| Compound | Space group | Theory | Result |
|---|---|---|---|
| cubic CsXeF7 (cesium heptafluoroxenate(VI)) | P213 | r2SCAN | mean phonon frequency (Cs) 52 cm-1; mean phonon frequency (Xe) 224 cm-1; mean phonon frequency (F) 268 cm-1 |
| isokite (CaMg(PO4)F) | - | r2SCAN | mean phonon frequency (Ca) 197 cm-1; mean phonon frequency (Mg) 347 cm-1; mean phonon frequency (P) 643 cm-1; mean phonon frequency (O) 505 cm-1; mean phonon frequency (F) 350 cm-1 |
| rhombohedral Sc2(CN2)3 (scandium carbodiimide) | R-3c | r2SCAN | mean phonon frequency (Sc) 260 cm-1; mean phonon frequency (C) 868 cm-1; mean phonon frequency (N) 589 cm-1 |
| rhombohedral Tb7MnI12 | R-3 | r2SCAN+rVV10 | mean phonon frequency 92 cm-1; Debye temperature of the mean phonon frequency 177 K; widest phonon gap 65 cm-1; zero point energy 17.1 meV/atom; isochoric specific heat at 298 K 0.182 J/(g K) |